DFT results

| Compound | Theory | Result |
|---|---|---|
| cyclo[CCCHCHCH]/η2-CuAl(001), Al/Cu termination, axes b < c < a | rev-vdW-DF2 | minimum adsorbate–surface C–Al distance 1.98 Å; minimum adsorbate–surface C–Cu distance 2.28 Å; longest C-C bond length in the adsorbate 1.47 Å; carbon–hydrogen bond length in the adsorbate 1.09 Å |
| adsorbed CHOH on θ-CuAl₂(101) with mixed Al/Cu termination | rev-vdW-DF2 | minimum adsorbate–surface C–Al distance 1.97 Å; minimum adsorbate–surface C–Cu distance 2.01 Å; minimum adsorbate–surface O–Al distance 1.94 Å; carbon–hydrogen bond length in the adsorbate 1.10 Å; carbon–oxygen bond length in the adsorbate 1.51 Å; oxygen–hydrogen bond length in the adsorbate 0.98 Å |